At the PBEsol level, Zr₃Ta₃NiGe₂ (P6̄2m, no. 189) shows a calculated band gap of 0.00 eV. At the HISS level, the (101̄0) surface of PdNiCu₂ (R3̄m, no. 166) (4.5 Å film) shows a net moment of 0.26 μB per atom. At the HISS level, the (010) surface of SnSi₈C (Cm, no. 8) (3.7 Å film) shows a calculated smallest direct gap of 1.713 eV. At the PBEsol level, the (110) surface of ZrAu2 (I4/mmm) (12.5 Å film) shows a density of states within about 0.2 eV of the Fermi level of 0.494 states/eV per atom.